DFT results

LDA run on AlNiP [P4/nmm] finished: calculated band gap = 0.00 eV